Simulation summary

According to HSE06, interstitial Hf (Hf_i) in monoclinic HfO2 (net magnetization 0 μB (q = +2), 1 μB (q = +1)) (remark: a lower electronic state was found; the host also self-traps holes; such energies were too low in their lab check) has a photon energy of vertical emission on hole capture at charge +1, if radiative of 3.48 eV and an optical ionization energy (vertical) for hole detrapping from charge +2 of 5.06 eV.